DFT results

* monoclinic HfO2(001) sandwiched between TaN(001) electrodes, N atom (bonded to 5 Ta at 2.07 to 2.70 Å; 3.2 Å from the defect's centre; in the electrode's outer plane) at C on O's site (2.2 Å into the monoclinic HfO2(001) from the electrode's outer plane) in a stack: LAK ΔSCF on r2SCAN geometries (remark: atoms' shifts narrowly missed their lab check; one small model of the interface; the stack has a lower, rebuilt form) XPS binding-energy shift of N 1s from the same atom's defect-free value -0.45 eV
* Si3N4 on the polar faces of Al0.25Ga0.75N, N atom (bonded to 2 Si at 1.60 to 1.64 Å with an angle of 131°; 1.8 Å from the defect's centre; 3.7 Å into the amorphous Si3N4 from the interface at the N face (000-1) of Al0.25Ga0.75N) at an N vacancy (charge -1; 2.3 Å into the amorphous Si3N4 from the interface at the N face (000-1) of Al0.25Ga0.75N) in a stack: HSE06 ΔSCF (remark: atoms' shifts narrowly missed their lab check; one small model of the interface; includes a wider rearrangement of the stack; a bond of the stack has broken; a lower structure may be missing; includes this model's interface dipole) N 1s CLS vs. the mean BE in the defect-free Al0.25Ga0.75N interior -1.79 eV
* HfO2 (amorphous, 6.7 surface OH per nm²), N atom (in C6H19AlN3; bonded to 2 C and Al, and to Hf of the surface) of reacted Al(NMe2)3 (turned into C6H19AlN3 (with H from the slab, on Hf and O)), adsorbed at an areal density of 0.84/nm²: r2SCAN ΔSCF on r2SCAN+rVV10 geometries (remark: not checked against measurements; one small patch, and a learned potential made the glass; other products may be lower) shift in nitrogen 1s binding energy from that of N bonded to 2 C and Al in vapor-phase tris(dimethylamino)aluminum (TDMAA) 0.17 eV, initial-state part of the N 1s shift (relative to N bonded to 2 C and Al in gaseous Al(NMe2)3) 1.19 eV, final-state (screening) part of the N 1s shift (relative to N bonded to 2 C and Al in gaseous Al(NMe2)3) -1.02 eV
* clean (010) face of orthorhombic NiSi (Pnma, shortest axis b), N atom (bonded to 2 C and Zr; one of 2 alike) of intact adsorbed Zr(NEtMe)4, adsorbed at an areal density of 0.44/nm²: PBEsol ΔSCF on r2SCAN+rVV10 geometries (remark: not checked against measurements; the thin slab distorts; the surface is metastable, as it has a lower form; partly dissociated, with a bond stretched by over 18%) core-level N 1s binding-energy shift (relative to N bonded to 2 C and Zr in gaseous Zr(NEtMe)4, after adding the adsorbate-free surface's work function) 0.04 eV
* aluminum nitride (AlN), scandium on the aluminum site adjacent to yttrium on the aluminum site, charge 0, atom: N with 2 Al at 1.84 Å, 1 Sc at 2.04 Å and 1 Y at 2.16 Å, 2.0 Å from the defect: PBEsol ΔSCF on r2SCAN geometries (remark: such values missed their lab check) N 1s core-level shift (CLS) referenced to the ideal bulk crystal -0.68 eV
* HfZrO4 (Pc), N on O's site next to Ta on Hf's site, polar orthorhombic phase, Hf and Zr in alternate (001) planes, charge +2, on the O site with 2 Hf at 2.04 to 2.13 Å and 1 Zr at 2.17 Å, atom: N with 1 O at 1.55 Å, 1 Ta at 2.13 Å, 1 Hf at 2.18 Å and 1 Zr at 2.33 Å, part of the defect: HSE06 ΔSCF on r2SCAN geometries (remark: such values missed their lab check) N 1s core-level shift with respect to N_O in the -1 charge state 3.26 eV
* ZrO2(-111) (monoclinic, hydroxylated, bridging OH at 4.5 nm⁻²), N atom (in C6H18N3Ti; bonded to 2 C and Ti) of the adsorbed product of the step O-H* + Ti(NMe2)4 → O-Ti(NMe2)3* + HNMe2, adsorbed at an areal density of 0.75/nm²: HSE06 ΔSCF on r2SCAN+rVV10 geometries (remark: not checked against measurements; the product may have lower forms) N 1s binding energy shift relative to N bonded to 2 C and Ti in gas-phase TDMAT -0.64 eV
* silanol-terminated SiO2 (α-cristobalite, (101) face) with 4.9 single ≡Si–OH sites per nm², N atom (in a molecule with no bond to the surface; bonded to 3 C; accepting an H bond from O; one of 2 alike) of intact adsorbed tetramethylethylenediamine, adsorbed at an areal density of 0.61/nm²: HSE06 ΔSCF on r2SCAN+rVV10 geometries (remark: not checked against measurements) core-level N 1s binding-energy shift (relative to N bonded to 3 C in gaseous tmeda) 1.27 eV
* Si3N4/GaN stack with interfaces on the polar GaN faces, N atom (bonded to 1 H at 1.04 Å, 1 N at 1.52 Å and 2 Si at 1.93 to 1.96 Å; 1.5 Å from the defect's centre; 2.2 Å into the amorphous Si3N4 from the interface at the Ga face (0001) of GaN) at an N dangling bond (backed by two Si and one Ga) (charge +1; 1.4 Å into the amorphous Si3N4 from the interface at the Ga face (0001) of GaN) in a stack: PBEsol ΔSCF on HSE06 geometries (remark: atoms' shifts narrowly missed their lab check; one small model of the interface; includes this model's interface dipole) N 1s CLS vs. the mean BE in the defect-free GaN interior 3.46 eV, ΔE_init(N 1s) relative to the mean binding energy inside defect-free GaN 2.88 eV, final-state shift ΔE_fin(N 1s) relative to the defect-free GaN interior mean 0.58 eV
* bare β-Si3N4(0001), N atom (bonded to 2 C and Ti, and to Si of the surface; one of 3 alike) of intact adsorbed Ti(NMe2)4, coverage 0.67 per nm²: r2SCAN ΔSCF on r2SCAN+rVV10 geometries (remark: not checked against measurements; the surface is metastable, as it has a lower form; at best metastable, as a reacted form is lower) N 1s binding energy shift relative to N bonded to 2 C and Ti in gas-phase TDMAT 2.45 eV, initial-state part of the N 1s shift (relative to N bonded to 2 C and Ti in gaseous Ti(NMe2)4) 3.57 eV, final-state (screening) part of the N 1s shift (relative to N bonded to 2 C and Ti in gaseous Ti(NMe2)4) -1.12 eV
* Si3N4 with an overlayer of SiO2 (model 2), N atom (bonded to 3 Si at 1.73 to 1.77 Å; 3.2 Å from the defect's centre; 5.2 Å into the amorphous Si3N4 from the other interface) at a Si dangling bond (backed by three N) (charge -1; 5.4 Å into the amorphous Si3N4 from the interface) in a stack: PBEsol ΔSCF on HSE06 geometries (remark: atoms' shifts narrowly missed their lab check; one small model of the interface; the defect has rebonded away from its first site) XPS binding-energy shift of N 1s from the same atom's defect-free value -0.21 eV, initial-state contribution to the N 1s core-level shift relative to the same atom without the defect -0.21 eV, N 1s chemical shift due to final-state effects, relative to the same atom in the defect-free system 0.00 eV
* α-Al2O3 (0001) (hydroxylated, bridging OH: 15.3 nm⁻²), N atom (in a molecule with no bond to the surface; bonded to H, C and Si; donating an H bond to O) of intact adsorbed SiH2(NHtBu)2, adsorbed at an areal density of 0.73/nm²: HSE06 ΔSCF on r2SCAN+rVV10 geometries (remark: not checked against measurements) core-level N 1s binding-energy shift (relative to N bonded to H, C and Si in gaseous SiH2(NHtBu)2) -1.09 eV
* Ru(0001)-(1×1)-H with H in all fcc hollows, N atom (in C16H41HfN4, which has no bond to the surface; bonded to H, 2 C and Hf) of reacted Hf(NEt2)4 (turned into C16H41HfN4 (with H from the slab, with no bond to the surface)), adsorbed at an areal density of 0.63/nm²: PBEsol ΔSCF on r2SCAN+rVV10 geometries (remark: not checked against measurements; other products may be lower; the hole is probably overscreened in this small cell) core-level N 1s binding-energy shift (relative to N bonded to 2 C and Hf in gaseous Hf(NEt2)4, after adding the adsorbate-free surface's work function) 3.04 eV
* clean Mo(110), N atom (in C8H24N4Ta; bonded to 2 C and Ta, and to Mo of the surface; one of 3 alike) of the adsorbed product of the step Ta(NMe2)5 → Ta(NMe2)4* + NMe2*, adsorbed at an areal density of 0.89/nm²: r2SCAN ΔSCF on r2SCAN+rVV10 geometries (remark: not checked against measurements; the product may have lower forms) core-level N 1s binding-energy shift (relative to N bonded to 2 C and Ta in gaseous Ta(NMe2)5, a mean over 5 such atoms, after adding the adsorbate-free surface's work function) 0.94 eV, initial-state part of the N 1s shift (relative to N bonded to 2 C and Ta in gaseous Ta(NMe2)5, a mean over 5 such atoms, after adding the adsorbate-free surface's work function) 2.98 eV, final-state (screening) part of the N 1s shift (relative to N bonded to 2 C and Ta in gaseous Ta(NMe2)5, a mean over 5 such atoms, after adding the adsorbate-free surface's work function) -2.04 eV
* bare C54-TiSi2(001), N atom (bonded to 2 C and W) of intact adsorbed W(NtBu)2(NMe2)2, coverage 0.64 per nm²: r2SCAN ΔSCF on r2SCAN+rVV10 geometries (remark: not checked against measurements; the thin slab distorts; the surface is metastable, as it has a lower form; partly dissociated, with a bond stretched by over 18%; a bond of the surface opens) core-level N 1s binding-energy shift (relative to N bonded to 2 C and W in gaseous W(NtBu)2(NMe2)2, after adding the adsorbate-free surface's work function) -1.92 eV, initial-state part of the N 1s shift (relative to N bonded to 2 C and W in gaseous W(NtBu)2(NMe2)2, after adding the adsorbate-free surface's work function) 0.03 eV, final-state (screening) part of the N 1s shift (relative to N bonded to 2 C and W in gaseous W(NtBu)2(NMe2)2, after adding the adsorbate-free surface's work function) -1.95 eV